First-principles data

* Mo3TlTe3 (P63/m), (0001) surface, 6.9 Å film: PBE work function 4.3 eV
* PdAg2(100) (C2/m, no. 12), film thickness 9.2 Å: PBE work function 4.6 eV
* LaRu2Si2(101) (I4/mmm, no. 139), film thickness 7.8 Å: PBE work function 4.5 eV
* TiNiGeV (Pmn21), (100) surface, 4.2 Å film: optB86b-vdW work function 4.7 eV
* TiRhCoAl (P4mm), (110) surface, 8.5 Å film: PBE work function 4.5 eV
* NbBiCl (P3m1, no. 156), nanosheet, number of layers: 1: LDA (remark: doubtful) work function 4.1 eV
* TiNiSi4(101) (P4/mmm, no. 123), film thickness 6.3 Å: r²SCAN work function 5.0 eV
* fcc Ac(110), film thickness 5.9 Å: LDA work function 2.9 eV
* Cu(111) (Fm-3m, no. 225), film thickness 10.3 Å: PBE+D3 work function 4.8 eV [measured: work function = 4.76 eV ((111) face, photoelectric)]
* Pb2STe (R-3m), (11-20) surface, 6.5 Å film: WC work function 4.3 eV
* MoCrAl(110) (I4mm, no. 107), film thickness 10.8 Å: PBE+rVV10L (remark: doubtful) work function 4.9 eV
* CuO(101) (P4_2/mmc, no. 131), film thickness 10.2 Å: PBE+D3(BJ) work function 5.4 eV [measured: CuO (C2/c): work function = 5.34 eV (photoemission)]
* B20 CoSi(001) (P2_13, no. 198), film thickness 8.9 Å: PBEsol work function 4.6 eV [measured: CoSi (P213): work function = 4.87 eV (polycrystal)]
* PbSi4Ge5(100) (I-4m2, no. 119), film thickness 4.1 Å: PBE work function 4.2 eV
* NbO2(110) (I4_1/a, no. 88), film thickness 3.4 Å: PW91 work function 5.1 eV
* NbGeCSi(11-20) (P3m1, no. 156), film thickness 3.7 Å: PBE work function 3.4 eV
* theta-Al2Cu(100), film thickness 8.9 Å: AM05 work function 4.0 eV
* ThSi2-type BaGe2(110), film thickness 6.7 Å: PBEsol work function 3.2 eV
* RuRhO4(001) (P2_1/c, no. 14), film thickness 10.3 Å: r²SCAN+rVV10 work function 5.6 eV
* Hf2ZrC3(10-10) (P-3m1, no. 164), film thickness 5.7 Å: PBEsol work function 4.1 eV
* MnP-type VAs(001), film thickness 9.4 Å: PBEsol work function 4.7 eV
* kagome FeGe(10-10), film thickness 15.6 Å: PBEsol work function 4.6 eV
* HfSeTe (P3m1), sheet, 3 layers: LDA+SOC (remark: doubtful) work function 5.0 eV
* CdIn3 (P63/mmc), (0001) surface, 13.5 Å film: PBE work function 3.8 eV